{"compound": "gaseous 1,3-dimethylimidazol-2-ylidene (IMe)", "system": "C atom (bonded to H, C and N; one of 2 alike), molecule in vacuo", "method": "r²SCAN on r²SCAN+rVV10 geometries", "Bader charge of C (ground state) [e]": 0.42, "Bader charge of C (with the core hole, counting its charge) [e]": -0.78}
{"compound": "clean Ru(0001)", "system": "C atom (in CH3; bonded to 3 H, and to 3 Ru of the surface) of reacted SiMe3(OEt) (split into C4H11OSi (on Ru) and CH3 (on Ru)), adsorbate coverage of 0.99 per nm²", "method": "r²SCAN on r²SCAN+rVV10 geometries", "remark": "other products may be lower", "Bader charge of C (ground state) [e]": -0.42, "Bader charge of C (with the core hole, counting its charge) [e]": -1.22, "adsorbate's gain of Bader electrons with the core hole (which overstates the charge transfer)": 0.74}
{"compound": "OH/H-terminated Si(100)-(2×1) (one of each per dimer, all OH on the same side of the dimer row)", "system": "C atom (in C4F5; bonded to 2 F and C; 1.9 Å above the adsorbate-free surface's top heavy atom) of reacted hexafluorobutadiene (split into C4F5 (on Si) and F (on Si)), adsorbate coverage of 0.85 per nm²", "method": "r²SCAN on r²SCAN+rVV10 geometries", "remark": "other products may be lower; less sure, as electrons probably drifted into a level that the hole pulls down", "Bader charge of C (with the core hole, counting its charge) [e]": 0.24, "adsorbate's gain of Bader electrons with the core hole (which overstates the charge transfer)": 0.19}
{"compound": "bare, unpassivated NiSi(010) (space group No. 62, Pnma setting, b shortest)", "system": "C atom (bonded to H, C and S, and to Ni of the surface) of intact adsorbed thiophene, adsorbate coverage of 0.89 per nm²", "method": "r²SCAN on r²SCAN+rVV10 geometries", "remark": "the thin slab distorts; the surface is metastable, as it has a lower form", "Bader charge of C (ground state) [e]": -0.31, "Bader charge of C (with the core hole, counting its charge) [e]": -1.20, "adsorbate's gain of Bader electrons with the core hole (which overstates the charge transfer)": 0.81}
{"compound": "bare TiN(100) surface", "system": "C atom (in CH3O2S; bonded to 3 H and S) of reacted MeSO3H (split into CH3O2S (on Ti) and OH (on Ti)), adsorbate coverage of 0.86 per nm²", "method": "r²SCAN on r²SCAN+rVV10 geometries", "remark": "other products may be lower; the hole is probably overscreened in this small cell", "Bader charge of C (with the core hole, counting its charge) [e]": -1.15, "adsorbate's gain of Bader electrons with the core hole (which overstates the charge transfer)": 0.48}
{"compound": "clean monoclinic HfO2(-111) slab", "system": "C atom (bonded to 3 H and N; C-N 1.45 Å; one of 7 alike) of intact adsorbed Hf(NMe2)4, adsorbate coverage of 0.76 per nm²", "method": "r²SCAN on r²SCAN+rVV10 geometries", "Bader charge of C (ground state) [e]": 0.38, "Bader charge of C (with the core hole, counting its charge) [e]": -0.74, "adsorbate's gain of Bader electrons with the core hole (which overstates the charge transfer)": 0.16, "range of the initial-state C 1s shifts over the like atoms (highest less lowest) [eV]": 0.23}
{"compound": "amorphous SiO2 with 4.1 OH per nm²", "system": "C atom (in C4H12NSi; bonded to 3 H and Si; one of 2 alike) of the adsorbed product of the step O-H* + SiMe2(NMe2)2 → O-SiMe2(NMe2)* + HNMe2, coverage 0.69 per nm²", "method": "r²SCAN on r²SCAN+rVV10 geometries", "remark": "one small patch, and a learned potential made the glass; the surface is metastable, as it has a lower form; the product may have lower forms", "Bader charge of C (ground state) [e]": -0.74, "Bader charge of C (with the core hole, counting its charge) [e]": -1.40, "adsorbate's gain of Bader electrons with the core hole (which overstates the charge transfer)": 0.08}
{"compound": "clean W(110)", "system": "C atom (in CH3; bonded to 3 H, and to 3 W of the surface; one of 2 alike) of reacted HfCp2Me2 (split into C10H10Hf (on W) and 2 × CH3 (on W)), adsorbate coverage of 0.88 per nm²", "method": "r²SCAN on r²SCAN+rVV10 geometries", "remark": "other products may be lower", "Bader charge of C (ground state) [e]": -0.69, "Bader charge of C (with the core hole, counting its charge) [e]": -1.31, "adsorbate's gain of Bader electrons with the core hole (which overstates the charge transfer)": 0.75}
{"compound": "clean Ir(111)", "system": "C atom (bonded to 3 H and N; one of 6 alike) of intact adsorbed ZrCp(NMe2)3, adsorbate coverage of 0.98 per nm²", "method": "r²SCAN on r²SCAN+rVV10 geometries", "remark": "at best metastable, as a reacted form is lower", "Bader charge of C (ground state) [e]": 0.29, "Bader charge of C (with the core hole, counting its charge) [e]": -0.80, "adsorbate's gain of Bader electrons with the core hole (which overstates the charge transfer)": 0.58}
{"compound": "4H-silicon carbide", "system": "Ge_{Si} center, 4H polytype, 0 charge state, Si site with 4 C neighbors at 1.89–1.90 Å", "method": "r2SCAN", "Bader charge of C (mean over 4 atoms 2.0 Å from the defect's centre) [e]": -2.47, "Bader charge of Si (mean over 11 atoms 3.1 Å from the defect's centre) [e]": 2.77}
{"compound": "clean amorphous InGaZnO4", "system": "C atom (bonded to 2 F and C, and to O of the surface; one of 2 alike) of intact adsorbed hexafluorobutadiene, adsorbate coverage of 0.86 per nm²", "method": "r²SCAN on r²SCAN+rVV10 geometries", "remark": "one small patch, and a learned potential made the glass; a bond of the surface opens", "Bader charge of C (ground state) [e]": 1.80, "Bader charge of C (with the core hole, counting its charge) [e]": 0.72, "adsorbate's gain of Bader electrons with the core hole (which overstates the charge transfer)": 0.91, "range of the initial-state C 1s shifts over the like atoms (highest less lowest) [eV]": 0.32}
{"compound": "hydroxylated anatase TiO2 (001) facet with 4.7 singly coordinated OH groups per nm²", "system": "C atom (in C6H15O3Ti; bonded to H, O and 2 C; one of 2 alike) of the adsorbed product of the step O-Ti(OiPr)3* + H2O → O-Ti(OH)(OiPr)2* + iPrOH (earlier: Ti(OiPr)4 binds at O-H and loses OiPr as iPrOH), adsorbate coverage of 0.78 per nm²", "method": "r²SCAN on r²SCAN+rVV10 geometries", "remark": "the real surface's full reconstruction is left out; the product may have lower forms", "Bader charge of C (ground state) [e]": 0.48, "Bader charge of C (with the core hole, counting its charge) [e]": -0.59, "adsorbate's gain of Bader electrons with the core hole (which overstates the charge transfer)": 0.20, "range of the initial-state C 1s shifts over the like atoms (highest less lowest) [eV]": 0.05}
{"compound": "gaseous 1-isopropylcyclopentadiene (iPrCpH)", "system": "C atom (bonded to H and 2 C; C-C 1.35 to 1.46 Å; the lower in binding energy of 2 such), molecule in vacuo", "method": "r²SCAN on r²SCAN+rVV10 geometries", "Bader charge of C (ground state) [e]": 0.01, "Bader charge of C (with the core hole, counting its charge) [e]": -1.23}
{"compound": "clean Rh(111)", "system": "C atom (in C5O5W; bonded to O and W; one of 2 alike) of the adsorbed product of the step W(CO)5* → W(CO)4* + CO* (earlier: W(CO)6 dissociates at its bond to CO), adsorbate coverage of 1.01 per nm²", "method": "r²SCAN on r²SCAN+rVV10 geometries", "remark": "the product may have lower forms", "Bader charge of C (ground state) [e]": 0.85, "Bader charge of C (with the core hole, counting its charge) [e]": 0.19, "adsorbate's gain of Bader electrons with the core hole (which overstates the charge transfer)": 0.94, "range of the initial-state C 1s shifts over the like atoms (highest less lowest) [eV]": 0.08}
{"compound": "pristine (0001) facet of α-phase Al2O3", "system": "C atom (bonded to 2 F and C, and to Al of the surface) of intact adsorbed hexafluorobutadiene, adsorbate coverage of 0.73 per nm²", "method": "r²SCAN on r²SCAN+rVV10 geometries", "Bader charge of C (ground state) [e]": 0.78, "Bader charge of C (with the core hole, counting its charge) [e]": 0.13, "adsorbate's gain of Bader electrons with the core hole (which overstates the charge transfer)": 0.20}
{"compound": "bare RuAl(110) surface", "system": "C atom (in CH3Si; bonded to 3 H and Si) of reacted SiMeCl3 (split into CH3Si (on Al and Ru) and 3 × Cl (on Al and Ru)), adsorbate coverage of 1.00 per nm²", "method": "r²SCAN on r²SCAN+rVV10 geometries", "remark": "other products may be lower", "Bader charge of C (ground state) [e]": -0.74, "Bader charge of C (with the core hole, counting its charge) [e]": -1.40, "adsorbate's gain of Bader electrons with the core hole (which overstates the charge transfer)": 0.96}
{"compound": "β-silicon nitride", "space_group": "P63/m", "system": "(C_{Si}–C_{N}) defect complex, charge +3, on the N site with 3 Si at 1.73 to 1.74 Å, atom: C with 1 N at 1.32 Å, 1 C at 1.46 Å and 1 Si at 2.14 Å, part of the defect", "method": "r2SCAN", "Bader charge of C (ground state) [e]": 0.26}
{"compound": "adsorbate-free (111) surface of CoSi2 with Si/Co/Si as its top three atomic layers", "system": "C atom (bonded to H, 2 C and Mg; one of 3 alike) of intact adsorbed MgCp2, adsorbate coverage of 0.91 per nm²", "method": "r²SCAN on r²SCAN+rVV10 geometries", "remark": "partly dissociated, with a bond stretched by over 18%", "Bader charge of C (ground state) [e]": -0.12, "Bader charge of C (with the core hole, counting its charge) [e]": -1.32, "adsorbate's gain of Bader electrons with the core hole (which overstates the charge transfer)": 0.65, "range of the initial-state C 1s shifts over the like atoms (highest less lowest) [eV]": 0.27}
{"compound": "clean C54-TiSi2(001) slab", "system": "C atom (in C2H6NSn; bonded to 3 H and N) of reacted Sn(NMe2)4 (split into C2H6NSn (on Si and Ti), 2 × C2H6N (on Ti) and C2H6N (on Si)), adsorbate coverage of 0.64 per nm²", "method": "r²SCAN on r²SCAN+rVV10 geometries", "remark": "the thin slab distorts; the surface is metastable, as it has a lower form; other products may be lower", "Bader charge of C (ground state) [e]": 0.40}
{"compound": "hydroxylated monoclinic ZrO2(-111), with 4.5 bridging OH per nm²", "system": "C atom (bonded to 3 H and Si; one of 3 alike) of intact adsorbed SiMe3(NMe2), coverage 0.75 per nm²", "method": "r²SCAN on r²SCAN+rVV10 geometries", "remark": "a bond of the surface opens", "Bader charge of C (ground state) [e]": -0.69, "Bader charge of C (with the core hole, counting its charge) [e]": -1.40, "adsorbate's gain of Bader electrons with the core hole (which overstates the charge transfer)": 0.09, "range of the initial-state C 1s shifts over the like atoms (highest less lowest) [eV]": 0.16}